{"compound": "MgCl2 on Bi2Te3", "method": "r2SCAN+rVV10 with HSE06 band edges", "band offset CBM(MgCl2) − CBM(Bi2Te3) [eV]": 3.24}
{"compound": "Fm-3m TiN(100) on Fm-3m CaSe(100), fit 2", "method": "r2SCAN+rVV10", "smallest cross-interface atomic separation [Å]": 2.64, "potential step due to the interface dipole [eV]": 0.0688}
{"compound": "orthorhombic La2ZnO4(1 0 0) slab", "space_group": "Cmce", "method": "r2SCAN", "specific surface energy [J/m²]": 0.92}
{"compound": "WGe2/InGaAs2(110) metal-semiconductor junction", "method": "r2SCAN with HSE06 band edges", "remark": "this method failed a lab check: a barrier's change between two contacts on one III–V crystal; this method failed a lab check: a barrier's change between two nitrides or other such compounds on Si or Ge", "E_c − E_F at the interface [eV]": -0.0891, "E_F − E_v at the interface [eV]": 0.608}
{"compound": "Pnma SrGd2O4(001) on F-43m InP(110)", "method": "r2SCAN+rVV10 with HSE06 band edges", "remark": "4f levels left out", "band offset VBM(SrGd2O4) − VBM(InP) [eV]": -1.36, "band offset CBM(SrGd2O4) − CBM(InP) [eV]": 2.34}
{"compound": "ZrB2/InP(001) metal-semiconductor junction", "method": "r2SCAN with HSE06 band edges", "remark": "this method failed a lab check: a barrier's change between two contacts on one III–V crystal; this method failed a lab check: a barrier's change between two nitrides or other such compounds on Si or Ge", "E_c − E_F at the interface [eV]": 0.332, "E_F − E_v at the interface [eV]": 1.00}
{"compound": "monoclinic Nb2O5(111) deposited on X1-La2SiO5(100)", "method": "r2SCAN+rVV10", "interfacial work of separation [J/m²]": 1.40, "smallest cross-interface atomic separation [Å]": 2.02, "potential step due to the interface dipole [eV]": 1.60}
{"compound": "R3m MoS2(0001) on I4/mmm BaO2(001)", "method": "r2SCAN+rVV10 with HSE06 band edges", "band offset VBM(MoS2) − VBM(BaO2) [eV]": 0.145, "band offset CBM(MoS2) − CBM(BaO2) [eV]": -2.30}
{"compound": "cubic YH2(111) deposited on trigonal SnS2(0001)", "method": "r2SCAN+rVV10", "remark": "this method failed a lab check: work of separation", "interfacial work of separation [J/m²]": 2.43}
{"compound": "Fdd2 Ba3P4(110) on P42/mnm TiO2(110)", "method": "r2SCAN+rVV10 with HSE06 band edges", "band offset VBM(Ba3P4) − VBM(TiO2) [eV]": 2.74, "band offset CBM(Ba3P4) − CBM(TiO2) [eV]": 0.434}
{"compound": "cubic ScPtSb(110) deposited on cubic RbBr(100)", "method": "r2SCAN+rVV10", "interfacial work of separation [J/m²]": 0.411, "smallest cross-interface atomic separation [Å]": 2.88, "potential step due to the interface dipole [eV]": 2.21}
{"compound": "amorphous Ba0.7La0.3O1.15/4H-SiC interface", "method": "r2SCAN with hybrid band edges", "remark": "a learned potential made the glass", "band offset VBM(4H-SiC) − VBM(Ba0.7La0.3O1.15) [eV]": 1.54}